We ran r2SCAN meta-GGA on Ca2AuGa3 [Cm] and found that its reflectance (λ = 450 nm) is 57 %, its reflectance (λ = 550 nm) is 57 %, its reflectance (λ = 633 nm) is 56 % and its reflectance (λ = 650 nm) is 56 %. We ran r2SCAN meta-GGA on CoRh2Zn [P4/mmm] and found that its EFG V_zz (Zn) is -0.76 ×10²¹ V/m², its η of the EFG at Zn is 0.00, its magnitude of the Zn quadrupole coupling constant is 2.25 MHz and its highest zero-field quadrupole resonance frequency of the Zn nuclei is 0.674 MHz.